Y2Mn3RuGe4(001) (space group P-4m2, no. 115) was studied in r2SCAN, where its surface energy σ equals 1.53 J/m^2. Sb2AsSe2 (space group C2/m, no. 12) was studied in a fit to the RPA's screening (on r²SCAN's bands), where its inverse screening radius equals 1.21 Å⁻¹.